Calculated properties

Task: estimate the RPBE+D3 result for GaBNAs (space group P-6m2) (on the lattice of AlBNAs).
Answer: computed minimum vertical band gap 0.635 eV

Q: What does GFN1-xTB (tight binding) give for TiWS3Se (space group P3m1)?
A: The D(E) averaged from about 0.2 eV below to about 0.2 eV above E_F is 0.331 states/eV per atom, the G_H is 21.92 GPa, the VRH-averaged elastic modulus E is 58.57 GPa, the c11 is 161.1 GPa, the c12 is 41.24 GPa and the c13 is 16.80 GPa.

Q: What does r2SCAN+D3(BJ) give for Ta2MoReS8 (space group Cm) (+2.4% biaxial strain in the (100) plane)?
A: The V/N is 19 Å^3/atom.

Q: What does DFT (LDA) give for Al4PN3 (space group P-43m)?
A: The computed electronic band gap is 0.0 eV.

Task: estimate the DFT-PBE result for CdGePAs (space group R3m).
Answer: V/N 25 Å^3/atom

Q: What does PBE+D3(BJ) give for PbSiCl6 (space group P312)?
A: The lattice parameter a is 6.788 Å, the c-axis length is 5.968 Å, the calculated density is 3.124 g/cm^3, the nearest-neighbor distance averaged over all atoms is 2.319 Å, the smallest first-neighbour distance of lead is 2.884 Å and the maximum first-shell bond length around lead is 2.884 Å.

Q: What does vdW-DF-cx give for TaVO5 (space group Cmcm) (remark: doubtful)?
A: The electron effective mass is 0.52 mₑ.

Task: estimate the rSCAN result for ordered GeS0.25Se0.75 (space group Pm) (+3.6% biaxial strain in the (001) plane).
Answer: reciprocal of the direction-averaged inverse hole effective mass 0.623 mₑ

Task: estimate the DFT (LDA) result for PdNiSi2 (space group Pmn21) (+1% uniaxial strain along [001]).
Answer: maximum first-shell bond length around silicon 2.683 Å and mean transverse strain ε_trans -0.355 %

Task: estimate the PET-OMat-S (machine-learned potential) result for MnCoPd2 (space group Pmmm).
Answer: bulk modulus 130 GPa

Q: What does DFT-PBEsol give for TiCo6Ge3Si3 (space group P3m1) (-3% biaxial strain in the (0001) plane)?
A: The net magnetic moment μ is 0.0 μB per atom.

Task: estimate the DFT-r2SCAN result for TaTi2VO8 (space group Cm).
Answer: calculated density 5.086 g/cm^3, nearest-neighbor distance averaged over all atoms 1.875 Å, lattice parameter a 12.49 Å, cell length b 3.803 Å, c-axis length 6.561 Å and conventional-cell β 107.4 °